Simulation summary

Formula & Case & Method & Remark & ΔE_B(Hf 4f7/2) relative to the substrate line [eV] \\
\hline
a-HfO2 functionalized with OH at 6.7 groups/nm² & surface Hf atom (bonded to 6 O, and to Se of the adsorbate; 3.3 Å below the adsorbate-free surface's top heavy atom) beside intact adsorbed H2Se, 0.84 nm⁻² coverage & PBEsol ΔSCF on r2SCAN+rVV10 geometries & its lab check passed, but had no case like this; one small patch, and a learned potential made the glass; less sure for a transition metal in a compound & 0.20 \\